Compound & Space group & System & Method & Remark & Result \\
\hline
Ti4Fe & I4/m & at 6 GPa & DFT-HSE06 & without LO-TO splitting & highest-frequency Γ mode without LO–TO splitting 323 cm^-1 \\
Fr2AgYBr2Cl4 & I4/mmm & - & DFT-r2SCAN & - & E_form -2.08 eV per atom \\
Ga2AlAs3 & P-3m1 & - & GFN1-xTB (tight binding) & - & GH 20.65 GPa; modulus of elasticity (Hill average) 56.61 GPa; C11 100.6 GPa; C12 59.17 GPa; C13 60.04 GPa; C33 97.07 GPa \\
MgAu6In & P-6m2 & - & DFT-PBEsol & doubtful & DOS near EF (about ±0.2 eV) 0.287 states/eV per atom \\